- L10 NiPt (P4/mmm), substitutional Ag on the Ni site, dopant: Ag, 12.5%: DFT (LDA) density of states N(E) averaged over approximately EF ± 0.4 eV 1.616 states/eV per atom, spin polarization near EF -25.38 %, cell spin magnetic moment 6.213 μ_B, largest atomic spin magnetic moment 0.642 μ_B
- La4AlInO (lanthanum aluminum indium oxide) (I4mm): DFT (r2SCAN) density of states N(E) averaged over approximately EF ± 0.4 eV 0.745 states/eV per atom, Voigt–Reuss–Hill shear modulus 24.74 GPa, VRH-averaged elastic modulus E 64.31 GPa, mixing energy relative to La4Al2O and La4In2O in the I4/mmm structure -5.207 meV atom⁻¹, Poisson's ratio (Voigt–Reuss–Hill average) 0.300, longitudinal sound speed in the polycrystalline material 3.904 km/s
- Sr2Cu4AlGe3 (C222), Li substituting for Cu (site 3 of 3), 1 in 12: HSE12 density of states N(E) averaged over approximately EF ± 0.4 eV 0.339 states/eV per atom
- intermetallic MgY4Ag5 (P4/mmm), neutral vacant Ag site (site 1 of 3), 40-atom supercell: r2SCAN+D3(BJ)-ATM density of states N(E) averaged over approximately EF ± 0.4 eV 0.683 states/eV per atom
- LaPd6Si4 (lanthanum palladium silicide) (P-6m2), substitutional Bi on the Si site (9-fold site), 1-in-12 replacement: sX-LDA density of states N(E) averaged over approximately EF ± 0.4 eV 0.407 states/eV per atom
- Ca2MgCu4Si3 (calcium magnesium copper silicide) (P-4m2): DFT-PBEsol density of states N(E) averaged over approximately EF ± 0.4 eV 0.390 states/eV per atom
- intermetallic SrCaPtAl (R3m), substitutional Au on the Pt site, dopant: Au, 7.69%: DFT-PBEsol density of states N(E) averaged over approximately EF ± 0.4 eV 0.790 states/eV per atom
- intermetallic Hf5ZrRu6 (Cmmm), neutral Ru antisite on the Hf site (site 2 of 3), 36-atom supercell: HISS (remark: doubtful: the run may have ended in a false, metastable or unconverged electronic or spin state) density of states N(E) averaged over approximately EF ± 0.4 eV 0.201 states/eV per atom
- Br2 Cl3 Cs2 O1 W1 (Fmm2): DFT (LDA) (remark: doubtful: the average over energy may be far from the value at the Fermi level itself, and can even change the other way) density of states N(E) averaged over approximately EF ± 0.4 eV 0.283 states/eV per atom
- V2MoGe2 (vanadium molybdenum germanide) (P4/mbm): hybrid DFT (HSE06) density of states N(E) averaged over approximately EF ± 0.4 eV 0.555 states/eV per atom, Voigt–Reuss–Hill shear modulus 105.8 GPa, VRH-averaged elastic modulus E 270.9 GPa, elastic modulus C11 344.6 GPa, elastic modulus C12 193.8 GPa, elastic modulus C13 124.2 GPa
- Sc9ZrAl2 (P4/mmm), Sn substituting for Al, 1 in 4: DFT (LDA) density of states N(E) averaged over approximately EF ± 0.4 eV 1.369 states/eV per atom
- Au7AgIn2Sb2 (gold silver indium antimonide) (I4/mmm): SOGGA11 density of states N(E) averaged over approximately EF ± 0.4 eV 0.386 states/eV per atom
- Y2IrSi2 (yttrium iridium silicide) (C2/m): DFT (r2SCAN) density of states N(E) averaged over approximately EF ± 0.4 eV 0.556 states/eV per atom
- Sc4Ag2ZnGa (R-3m), Hf substituting for Sc (next to 4 Ag, 3 Ga and 1 Zn), 1 in 16: HSE03 density of states N(E) averaged over approximately EF ± 0.4 eV 0.611 states/eV per atom
- C5 Nb2 Si2 Zr1 (P3m1), substitutional Al on the Si site (site 2 of 2), 1-in-8 replacement: DFT-PBEsol density of states N(E) averaged over approximately EF ± 0.4 eV 0.274 states/eV per atom
- MnFe (P-6m2): r2SCAN+rVV10 density of states N(E) averaged over approximately EF ± 0.4 eV 1.109 states/eV per atom